compound  symmetry  case  theory  remark  result
MgZn2O3  Imm2, No. 44  ε_[001] = -2.4%, uniaxial  rigid-ion Morse (force field)  -  strain energy 0.761 meV per atom; uniaxial tensile stress (negative in compression) -0.785 GPa
Ni2PCl  P-4m2, No. 115  (110) biaxial strain, ε = +0.8%  PET-OMat-S (machine-learned potential)  -  strain energy 0.662 meV per atom; mean in-plane stress (negative in compression) 0.852 GPa
ordered W0.5Mo0.5SSe  P-6m2, No. 187  (0001) biaxial strain, ε = -1%  GFN1-xTB (tight binding)  doubtful: it relaxed to a cell whose proportions differ from the given one's by over 8%  strain energy 2.277 meV per atom; mean in-plane stress (negative in compression) -2.029 GPa
ordered Hg0.5Zn0.5Se0.5Te0.5  R3m, No. 160  (10-10) biaxial strain, ε = -1%  PBEsol  -  strain energy 1.454 meV per atom; mean in-plane stress (negative in compression) -0.804 GPa